Simulation summary

Within rev-vdW-DF2, F adsorbed on Si-terminated IrSi(011) (cell axes with b < a < c, 1.3 F/nm², most stable site) (remark: this method missed its lab check on pure metals) is found to have an adsorption energy (F taken from gaseous HF minus ½ H2, negative if exothermic) of -1.63 eV. Al on Si's site next to Cl on C's site in 4H-SiC in P63mc (4H polytype, charge -1, spin 1/2, on the hexagonal site of C and the quasi-cubic site of Si, about C1 symmetry, nucleus: C with 4 Si at 1.84 to 1.90 Å, 1.84 Å from the atom with the most spin) was studied in r2SCAN on HSE06 geometries (remark: in a test radical the isotropic part was over 25% off the all-electron value), where its isotropic ¹³C hyperfine coupling a equals 37.0 MHz and its axial ¹³C hyperfine coupling b (A∥ = a + 2b) equals 1.91 MHz. An O atom (bonded to 4 In at 2.11 to 2.26 Å) (the higher in coupling of 2 such) in amorphous In2O3 (defect-free, quenched sample 6) was studied in r²SCAN (remark: such values missed their lab check; a learned potential made the glass), where its quadrupole coupling C_Q of ¹⁷O equals -0.98 MHz and its field-gradient asymmetry η equals 0.72. Within r²SCAN, titanium dioxide in I4_1/amd, #141 (anatase, pulled along [001] with all other stresses relaxed to zero) (remark: past the first instability in r2SCAN; on a coarse k-mesh that may miss the band edges) is found to have a band gap (at r2SCAN's highest stress) of 2.97 eV. An O atom (bonded to 1 In and 2 Zn; 2.72 Å from the defect) at an O vacancy with one H 4.1 Å away (charge +1; as H on metal; the missing O was bonded to 2 Ga and 1 Zn; the metals nearest to the vacant site are Zn at 2.0 Å, Ga at 2.5 Å, Ga at 3.3 Å, In at 3.6 Å and In at 3.7 Å) in amorphous InGaZnO4 of low density (4.75 g/cm³) was studied in LAK on r2SCAN geometries (remark: such values missed their lab check; a learned potential made the glass; includes a lasting rearrangement of the glass), where its quadrupole coupling C_Q of ¹⁷O equals 4.88 MHz. Within r²SCAN, Al substituting for Zn next to Mg substituting for Zn (Al_Zn–Mg_Zn) in zinc oxide (charge +1, Cs symmetry, local vibrational mode: the 6th highest of 9, in a phonon gap) is found to have a share of the mode's kinetic energy (on the defect's Mg) of 0.32, a share of the mode's kinetic energy (on an O 1.95 Å from the defect's Mg, the higher in share of 2 such) of 0.08, a share of the mode's kinetic energy (on an O 1.95 Å from the defect's Mg, the lower in share of 2 such) of 0.08, a share of the mode's kinetic energy (on a nearby Zn) of 0.07, a share of the mode's kinetic energy (on the defect's Al) of 0.06 and a share of the mode's kinetic energy (on an O 1.79 Å from the defect's Al, the higher in share of 2 such) of 0.03. Within PBEsol, F diffusion along the Σ17 (530)[001] symmetric tilt grain boundary in bcc Mo (remark: the same calculation in r2SCAN missed its lab check) is found to have a segregation energy from its most stable site in bulk Mo (negative if bound) of -2.21 eV. Nb at the Cu(111)/TaN(0001) coincidence interface with N-terminated WC-type TaN (one solute per 0.66 nm² of interface, lattice-matched at 4:3 surface cells with a 30° twist, mismatch strain of -0.6% and -0.6% taken up by TaN) was studied in PBEsol (remark: the same calculation in r2SCAN missed its lab check; an idealized interface, with no sites tried inside the TaN; may depend strongly on the coverage; the two sides sheared, so it depends on the coverage; the fracture surfaces are metastable), where its Rice-Wang change in the work of separation per solute atom (negative if embrittling) (solute on the Cu fracture surface) equals 2.87 eV. Vanadium substituting for Zr in baddeleyite (zirconia) (charge 0, spin 1/2, about C1 symmetry, nucleus: Zr with 7 O at 2.04 to 2.29 Å, 3.15 Å from the atom with the most spin) was studied in PBEsol on HSE06 geometries (remark: not checked against measurements), where its quadrupole coupling eQVzz/h of ⁹¹Zr equals -23.1 MHz. Mo diffusing by the vacancy mechanism in titanium silicon carbide in P6_3/mmc, #194 (substitutional on the Si site, paired with V_Si) was studied in RPBE on r2SCAN geometries (remark: the same calculation in r2SCAN missed its lab check), where its activation energy of diffusion at a fixed vacancy concentration equals 0.95 eV. Within HSE06 ΔSCF on r2SCAN geometries, a Ga atom (with a share of the trapped electrons; neighbours O at 1.90, 1.92 and 1.94 Å; nearest metal In at 2.65 Å; 1.74 Å from the defect) at an O vacancy with one H 3.2 Å away (charge -1; as H on metal; the missing O was bonded to 1 In and 2 Ga; the metals nearest to the vacant site are In at 1.7 Å, Ga at 1.7 Å, Ga at 2.2 Å, Ga at 2.6 Å and Ga at 3.5 Å) in amorphous ternary oxide containing indium and gallium in a mole ratio of 1 to 1 (remark: not checked against measurements; a learned potential made the glass; metals trap two of the electrons, and in HSE06 such forms are almost never as stable as charge +1; includes a lasting rearrangement of the glass; without the cell's charged background, about 0.2 eV higher per unit of positive charge) is found to have a core-level Ga 2p binding-energy shift (relative to its element's mean in the defect-free film) of -0.55 eV. a 3-atom Mg cluster on α-cristobalite SiO2(101) at 4.9 F nm⁻² (energetically best arrangement flat on the substrate) was studied in r2SCAN+rVV10 (remark: the flat form isn't level), where its shortest Mg-Mg distance within the cluster equals 3.20 Å, its shortest distance to a surface F atom equals 3.52 Å, its net Bader charge on the cluster equals 0.15 e, its net Hirshfeld spin moment on the cluster equals 0.0 μB and its adhesion energy against the free cluster frozen in this shape (positive if bound) equals 0.30 eV.